{"compound": "InAl2Sb3", "space_group": "#8", "system": "Cm order with 44% unlike pairs", "method": "MACE-MPA-0 (machine-learned potential)", "energy difference ΔE with respect to the Cm arrangement having 50% dissimilar-atom pairs [meV atom⁻¹]": 6.137}
{"compound": "GaAl2N3", "space_group": "Cm", "system": "Cm order with 44% unlike pairs", "method": "PBEsol", "remark": "doubtful: it includes the strain energy of another functional's geometry", "energy difference ΔE with respect to the Cm arrangement having 50% dissimilar-atom pairs [meV atom⁻¹]": 0.472}
{"compound": "ordered Sn0.1875Si0.3125Ge0.5", "space_group": "#8", "system": "Cm order with 54% unlike pairs", "method": "GFN1-xTB (tight binding)", "energy difference ΔE with respect to the Cm arrangement having 50% dissimilar-atom pairs [meV atom⁻¹]": -4.984}
{"compound": "MgZn2O3", "space_group": "#8", "system": "Cm order with 39% unlike pairs", "method": "r2SCAN+D4", "remark": "doubtful: it includes the strain energy of another functional's geometry", "energy difference ΔE with respect to the Cm arrangement having 50% dissimilar-atom pairs [meV atom⁻¹]": 7.453}